Simulation summary

[ωB97X-D3(BJ)] gaseous InHCl2, name: dichlorohydridoindium: mode 1 harmonic frequency (6 modes sorted low to high) = 104 cm^-1, mode 2 harmonic frequency (6 modes sorted low to high) = 376 cm^-1, mode 3 harmonic frequency (6 modes sorted low to high) = 381 cm^-1, mode 4 harmonic frequency (6 modes sorted low to high) = 393 cm^-1, mode 5 harmonic frequency (6 modes sorted low to high) = 487 cm^-1, mode 6 harmonic frequency (6 modes sorted low to high) = 1952 cm^-1
[DFT-PBEsol] PtTe in R-3m, r2SCAN structure (remark: without dispersion, so weakly bound layers or chains may lie too far apart): ⟨v_F⟩ = 8.27 ×10⁵ m/s